[rev-vdW-DF2] α-cristobalite SiO2(101) surface with 4.9 single silanol groups per nm², band of the symmetric Si-C stretch of CH3 bonded to Si (mixed with the motion of the slab's own bonds; symmetric Si-O stretch of O bonded to two Si; one mode per cell) at the reacting site after the step O-H* + SiMe3(OEt) → O-SiMe2(OEt)* + CH4, cell area 1.6 nm² (remark: the product may have lower forms): average length of the stretching bonds = 1.858 Å